Computed values

ruthenium (0001) bearing a complete H adlayer in the fcc positions, surface Ru atom (bonded to 3 H and 9 Ru, and to N of the adsorbate; 0.1 Å above the adsorbate-free surface's top heavy atom) beside intact adsorbed N2H4, adsorbed at an areal density of 0.99/nm²
functional: PBEsol ΔSCF on r2SCAN+rVV10 geometries
Fermi-referenced Ru 3d5/2 XPS binding energy calibrated to a single measured peak: 279.98 eV
E_B(Ru 3d5/2) − E_B(substrate Ru 3d5/2): -0.02 eV